Computed values

Within r2SCAN, FrMgSb (P4/nmm, No. 129) is found to have an enthalpy of formation of -0.70 eV atom⁻¹.

Within r2SCAN, Hf6N9Rb2 (R-3, No. 148) is found to have a compression modulus of 113 GPa.

Ba2CdF2Li2Te3 (Imm2, No. 44) was studied in r2SCAN, where its calculated bandgap energy equals 2.35 eV.

the SbSn2Y3Zr2 (100) surface (Cmcm, No. 63) was studied in RPBE (remark: on the Y side of (100), C next to Y, H to Y and Zr), where its dissociative adsorption barrier of gas-phase CH4 (RPBE) equals 0.61 eV and its RPBE transition-state energy for CH4 dissociation equals 0.61 eV.

Within r2SCAN, the O12SrTi4Zn3 (310) surface (Im-3, No. 204) (remark: perhaps lowered by a distortion) is found to have a surface energy of 1.41 J/m2.

the CuMgO6Si2 (110) surface (P21/c, No. 14) was studied in r2SCAN, where its surface energy equals 0.91 J/m2.

A Zn substitutional on Ga in α-AgGaO2 (R-3m, No. 166) was studied in r²SCAN, against HSE06's band edges, where its dopant acceptor level above the VBM equals 0.11 eV and its trap depth of the deepest defect level, relative to the nearest band edge equals 0.11 eV.

Ba2SbSc2Sn (P4/nmm, No. 129) was studied in r²SCAN+rVV10, where its G-modulus equals 19 GPa and its elastic modulus equals 49 GPa.

Within r2SCAN, K3O8V (I-42m, No. 121) is found to have a G-modulus of 20 GPa and an elastic modulus of 51 GPa.

Cu2Ga (R3m) was studied in r2SCAN, where its mean atomic volume equals 12.7 Å³/atom.

Within r²SCAN+rVV10, Na2O6SiTe (R3, No. 146) is found to have an enthalpy of formation of -2.03 eV atom⁻¹.

O24PtTi11 (Pmm2, No. 25) was studied in r²SCAN+U, where its magnetization M equals 0.00 Bohr magnetons per atom.

BaO6Pa2 (Pnma, No. 62) was studied in r2SCAN, where its enthalpy of formation equals -3.75 eV atom⁻¹.

InN11P6 (C2/m, No. 12) was studied in r²SCAN+rVV10, where its mean atomic volume equals 10.5 Å³/atom.

Ge6La5Th3 (P1, No. 1) was studied in r2SCAN, where its volumetric mass density equals 7.64 g/cm3, its cohesive energy per atom equals 5.21 eV atom⁻¹ and its density of states at the Fermi energy equals 0.91 per eV per atom.

Within r²SCAN+rVV10, Hg9Se (P-1, No. 2) is found to have a volumetric mass density of 12.36 g/cm3, a cohesive energy per atom of 0.95 eV atom⁻¹ and a density of states at the Fermi energy of 0.29 per eV per atom.

the Ga2Ge5Ni4 (01-15) surface (R-3m, No. 166) (treated as non-magnetic) was studied in PBEsol, where its work function equals 4.51 eV.

InNb4Se4Te4 (R3m, No. 160) was studied in r²SCAN+rVV10, without spin-orbit coupling, averaged at 300 K, over all directions, where its direction-averaged hole mass equals 6.36 m₀.

the rock-salt AlN (100) surface was studied in r2SCAN, where its ionisation energy equals 4.86 eV. Experiment gives AlN (P63mc) an ionisation energy of 9.5 eV (air-exposed epitaxial film, unchanged after sputter and anneal, synchrotron ARUPS).

Mo2NiRu (Pmmn) was studied in r2SCAN, where its magnetization M equals 0.00 Bohr magnetons per atom.

Within r²SCAN+rVV10, ordered CaYAsSe0.5S0.5 (I4/mmm, No. 139) is found to have a G-modulus of 51 GPa and an elastic modulus of 122 GPa.

Within r²SCAN+rVV10, CaLaTe2 (P4/mmm, No. 123) (face: (0 0 1)) is found to have a ⟨γ⟩_Wulff of 0.54 J/m2, a flatness of the minimum-surface-energy crystal shape of 1.01, an elongation of the equilibrium crystal habit of 1, a formation energy of a 5 nm nanoparticle of -1.684 eV atom⁻¹ and a {001} Wulff area fraction of 33 %.

Within r2SCAN, SSc2Te2 (R-3m, No. 166) is found to have a G-modulus of 18 GPa and an elastic modulus of 44 GPa.

Within r2SCAN, HfIn2O5 (Cmcm, No. 63) is found to have a compression modulus of 165 GPa.

CsTa4Te8 (P-6m2) was studied in r²SCAN+rVV10, where its γ (most stable face and termination) equals 0.18 J/m2 and its work function ϕ of the energetically favoured termination of the easiest-to-form crystal face equals 2.52 eV.

Within band alignment (HSE06, as a correction to r²SCAN+rVV10), the (11-20) surface of AlSiCN (P3m1) (against: TiO2) is found to have a ΔE_c vs rutile TiO2 (HSE06, most stable face) of 2.19 eV, an energy barrier for hole transfer from rutile-phase TiO2 calculated with HSE06 of -3.60 eV and a HSE06 minimum band offset relative to rutile TiO2 of -3.60 eV.

AsCsS5Se (Pmn21, No. 31) was studied in r²SCAN+rVV10, where its G-modulus equals 4 GPa and its elastic modulus equals 12 GPa.

Within r2SCAN, the Al2Mg9P8 (111) surface (Cc, No. 9) is found to have a surface energy of 0.67 J/m2.

Within HSE06, Li2AgSc3S6 (P31m) is found to have a calculated bandgap energy of 2.77 eV.

Within r²SCAN+U+rVV10, Fe3O4 (R-3m, No. 166) is found to have a magnetization M of 0.00 Bohr magnetons per atom. In the lab, Fe3O4 (magnetite) shows a saturation moment per atom of 0.586 μB (saturation moment per formula unit, 0 K).

Within the study of a defect in HSE06 (with r²SCAN+rVV10's lattice and size correction), H in an interstitial position in SSn (P213, No. 198) is found to have a HSE06 donor charge transition level below the conduction band minimum of 0.86 eV, a HSE06 acceptor ionisation energy of the defect, measured from the top of the valence band of 1.27 eV, a deepest defect level from the nearest band edge (HSE06) of 0.86 eV and a HSE06 ΔE_form(H_i, q = +1) at the top of the valence band with the chemical potential taken from H2 gas of 0.39 eV.

ordered Zn2Ga0.5Al2.5S6 (P1, No. 1) was studied in r2SCAN, where its enthalpy of formation equals -1.08 eV atom⁻¹.